compound  method  remark  result
amorphous AlHfOx (Al:Hf = 75:25)  r²SCAN+rVV10  a learned potential made the glass  harmonic heat capacity (100 K) 0.157 J/(g K); harmonic heat capacity (150 K) 0.262 J/(g K); harmonic heat capacity (200 K) 0.354 J/(g K); harmonic heat capacity (250 K) 0.428 J/(g K); harmonic heat capacity (300 K) 0.486 J/(g K); harmonic heat capacity (400 K) 0.564 J/(g K)
amorphous Ge–As–Se (34 at.% Ge, 26 at.% As and 40 at.% Se)  r²SCAN+rVV10  a learned potential made the glass  harmonic heat capacity (100 K) 0.222 J/(g K); harmonic heat capacity (150 K) 0.269 J/(g K); harmonic heat capacity (200 K) 0.292 J/(g K); harmonic heat capacity (250 K) 0.304 J/(g K); harmonic heat capacity (300 K) 0.312 J/(g K); harmonic heat capacity (400 K) 0.319 J/(g K)
amorphous B40Mo34W16Si10  r2SCAN  a learned potential made the glass  harmonic heat capacity (500 K) 0.326 J/(g K); harmonic heat capacity (600 K) 0.336 J/(g K)
amorphous Ge–Te–S (7 at.% Ge, 54 at.% Te and 39 at.% S)  r²SCAN+rVV10  a learned potential made the glass  harmonic heat capacity (100 K) 0.201 J/(g K); harmonic heat capacity (150 K) 0.235 J/(g K); harmonic heat capacity (200 K) 0.254 J/(g K); harmonic heat capacity (250 K) 0.264 J/(g K); harmonic heat capacity (300 K) 0.271 J/(g K); harmonic heat capacity (400 K) 0.278 J/(g K)
amorphous Ge–As–Se (40 at.% Ge, 17 at.% As and 43 at.% Se)  r²SCAN+rVV10  a learned potential made the glass  harmonic heat capacity (100 K) 0.224 J/(g K); harmonic heat capacity (150 K) 0.271 J/(g K); harmonic heat capacity (200 K) 0.293 J/(g K); harmonic heat capacity (250 K) 0.305 J/(g K); harmonic heat capacity (300 K) 0.312 J/(g K); harmonic heat capacity (400 K) 0.319 J/(g K)
amorphous Ge–Te–Se (14 at.% Ge, 50 at.% Te and 36 at.% Se)  r²SCAN+rVV10  a learned potential made the glass; the alloy has partly unmixed  harmonic heat capacity (100 K) 0.187 J/(g K); harmonic heat capacity (150 K) 0.213 J/(g K); harmonic heat capacity (200 K) 0.225 J/(g K); harmonic heat capacity (250 K) 0.231 J/(g K); harmonic heat capacity (300 K) 0.235 J/(g K); harmonic heat capacity (400 K) 0.238 J/(g K)
amorphous Hf51La37Zr12 oxynitride with 46% N  r²SCAN+rVV10  a learned potential made the glass  harmonic heat capacity (500 K) 0.320 J/(g K); harmonic heat capacity (600 K) 0.329 J/(g K)
amorphous Ge–Te–Se (20 at.% Ge, 21 at.% Te and 59 at.% Se)  r²SCAN+rVV10  a learned potential made the glass  harmonic heat capacity (500 K) 0.278 J/(g K); harmonic heat capacity (600 K) 0.280 J/(g K)
amorphous InMgAlOx (In:Mg:Al = 57:30:13)  r²SCAN+rVV10  a learned potential made the glass  harmonic heat capacity (500 K) 0.536 J/(g K); harmonic heat capacity (600 K) 0.554 J/(g K)
amorphous Ti57Hf26Ta17 oxide  r²SCAN+rVV10  a learned potential made the glass  harmonic heat capacity (500 K) 0.492 J/(g K); harmonic heat capacity (600 K) 0.510 J/(g K)
amorphous Fe–Sc–B (59 at.% Fe, 12 at.% Sc and 29 at.% B)  r2SCAN  a learned potential made the glass  harmonic heat capacity (100 K) 0.241 J/(g K); harmonic heat capacity (150 K) 0.350 J/(g K); harmonic heat capacity (200 K) 0.421 J/(g K); harmonic heat capacity (250 K) 0.467 J/(g K); harmonic heat capacity (300 K) 0.498 J/(g K); harmonic heat capacity (400 K) 0.536 J/(g K)
amorphous As32Sb31Te37  r²SCAN+rVV10  a learned potential made the glass  harmonic heat capacity (500 K) 0.226 J/(g K); harmonic heat capacity (600 K) 0.227 J/(g K)
amorphous Zn64In36 oxide  r²SCAN+rVV10  a learned potential made the glass  harmonic heat capacity (100 K) 0.205 J/(g K); harmonic heat capacity (150 K) 0.290 J/(g K); harmonic heat capacity (200 K) 0.353 J/(g K); harmonic heat capacity (250 K) 0.398 J/(g K); harmonic heat capacity (300 K) 0.430 J/(g K); harmonic heat capacity (400 K) 0.468 J/(g K)
amorphous SiC (atomic ratio Si:C = 91:9, density 2.411 g/cm³)  r²SCAN+rVV10  a learned potential made the glass  harmonic heat capacity (500 K) 0.848 J/(g K); harmonic heat capacity (600 K) 0.872 J/(g K)
amorphous In-Ga-Sn-O (cation ratio In:Ga:Sn = 61:26:13)  r²SCAN+rVV10  a learned potential made the glass  harmonic heat capacity (500 K) 0.449 J/(g K); harmonic heat capacity (600 K) 0.463 J/(g K)
amorphous Sb25Se75  r²SCAN+rVV10  a learned potential made the glass  harmonic heat capacity (500 K) 0.274 J/(g K); harmonic heat capacity (600 K) 0.276 J/(g K)
amorphous Si66Zr23Zn11 oxide  r²SCAN+rVV10  a learned potential made the glass  harmonic heat capacity (100 K) 0.236 J/(g K); harmonic heat capacity (150 K) 0.359 J/(g K); harmonic heat capacity (200 K) 0.458 J/(g K); harmonic heat capacity (250 K) 0.539 J/(g K); harmonic heat capacity (300 K) 0.604 J/(g K); harmonic heat capacity (400 K) 0.701 J/(g K)
amorphous Hf-Zr-Al-Si-O-N (cation ratio Hf:Zr:Al:Si = 68:17:10:5, N/(N+O) = 0.5)  r²SCAN+rVV10  a learned potential made the glass  harmonic heat capacity (500 K) 0.342 J/(g K); harmonic heat capacity (600 K) 0.355 J/(g K)
amorphous HfSrLaOx (Hf:Sr:La = 51:34:15)  r²SCAN+rVV10  a learned potential made the glass  harmonic heat capacity (500 K) 0.354 J/(g K); harmonic heat capacity (600 K) 0.363 J/(g K)
amorphous zirconium yttrium oxide (Y/(Zr+Y) = 0.16)  r²SCAN+rVV10  a learned potential made the glass  harmonic heat capacity (500 K) 0.538 J/(g K); harmonic heat capacity (600 K) 0.555 J/(g K)
amorphous Al73La16Ti11 oxide  r²SCAN+rVV10  a learned potential made the glass  harmonic heat capacity (500 K) 0.754 J/(g K); harmonic heat capacity (600 K) 0.789 J/(g K)
amorphous Sn-Ga-In-O (cation ratio Sn:Ga:In = 49:40:11)  r²SCAN+rVV10  a learned potential made the glass  harmonic heat capacity (100 K) 0.168 J/(g K); harmonic heat capacity (150 K) 0.252 J/(g K); harmonic heat capacity (200 K) 0.319 J/(g K); harmonic heat capacity (250 K) 0.369 J/(g K); harmonic heat capacity (300 K) 0.406 J/(g K); harmonic heat capacity (400 K) 0.454 J/(g K)
amorphous Ge–Sb–Te–Se (5 at.% Ge, 17 at.% Sb, 32 at.% Te and 46 at.% Se)  r²SCAN+rVV10  a learned potential made the glass  harmonic heat capacity (100 K) 0.192 J/(g K); harmonic heat capacity (150 K) 0.217 J/(g K); harmonic heat capacity (200 K) 0.228 J/(g K); harmonic heat capacity (250 K) 0.234 J/(g K); harmonic heat capacity (300 K) 0.238 J/(g K); harmonic heat capacity (400 K) 0.241 J/(g K)
amorphous Ga–Sb–Se (24 at.% Ga, 9 at.% Sb and 67 at.% Se)  r²SCAN+rVV10  a learned potential made the glass  harmonic heat capacity (100 K) 0.217 J/(g K); harmonic heat capacity (150 K) 0.258 J/(g K); harmonic heat capacity (200 K) 0.278 J/(g K); harmonic heat capacity (250 K) 0.289 J/(g K); harmonic heat capacity (300 K) 0.295 J/(g K); harmonic heat capacity (400 K) 0.301 J/(g K)
amorphous Ge27Si20Te53  r²SCAN+rVV10  a learned potential made the glass  harmonic heat capacity (100 K) 0.186 J/(g K); harmonic heat capacity (150 K) 0.218 J/(g K); harmonic heat capacity (200 K) 0.236 J/(g K); harmonic heat capacity (250 K) 0.246 J/(g K); harmonic heat capacity (300 K) 0.252 J/(g K); harmonic heat capacity (400 K) 0.259 J/(g K)
amorphous As–Sb–S (19 at.% As, 50 at.% Sb and 31 at.% S)  r²SCAN+rVV10  a learned potential made the glass  harmonic heat capacity (500 K) 0.287 J/(g K); harmonic heat capacity (600 K) 0.289 J/(g K)
amorphous Ge–As–Te–S (11 at.% Ge, 30 at.% As, 43 at.% Te and 16 at.% S)  r²SCAN+rVV10  a learned potential made the glass  harmonic heat capacity (500 K) 0.270 J/(g K); harmonic heat capacity (600 K) 0.272 J/(g K)
amorphous SnInSiGaOx (Sn:In:Si:Ga = 37:27:22:14)  r²SCAN+rVV10  a learned potential made the glass  harmonic heat capacity (100 K) 0.176 J/(g K); harmonic heat capacity (150 K) 0.261 J/(g K); harmonic heat capacity (200 K) 0.329 J/(g K); harmonic heat capacity (250 K) 0.381 J/(g K); harmonic heat capacity (300 K) 0.421 J/(g K); harmonic heat capacity (400 K) 0.475 J/(g K)
amorphous Fe–Ni–B (46 at.% Fe, 39 at.% Ni and 15 at.% B)  r2SCAN  a learned potential made the glass; some cells are partly ordered  harmonic heat capacity (100 K) 0.237 J/(g K); harmonic heat capacity (150 K) 0.330 J/(g K); harmonic heat capacity (200 K) 0.383 J/(g K); harmonic heat capacity (250 K) 0.415 J/(g K); harmonic heat capacity (300 K) 0.435 J/(g K); harmonic heat capacity (400 K) 0.459 J/(g K)
amorphous Ge50Sn10Te23S17  r²SCAN+rVV10  a learned potential made the glass  harmonic heat capacity (500 K) 0.295 J/(g K); harmonic heat capacity (600 K) 0.297 J/(g K)
amorphous Ca–Zr–Mg–P (70 at.% Ca, 20 at.% Zr, 5 at.% Mg and 5 at.% P)  r2SCAN  a learned potential made the glass; the alloy has partly unmixed  harmonic heat capacity (100 K) 0.382 J/(g K); harmonic heat capacity (150 K) 0.442 J/(g K); harmonic heat capacity (200 K) 0.469 J/(g K); harmonic heat capacity (250 K) 0.482 J/(g K); harmonic heat capacity (300 K) 0.490 J/(g K); harmonic heat capacity (400 K) 0.497 J/(g K)
amorphous hafnium titanium oxide (Hf0.55Ti0.45O2)  r²SCAN+rVV10  a learned potential made the glass  harmonic heat capacity (500 K) 0.436 J/(g K); harmonic heat capacity (600 K) 0.452 J/(g K)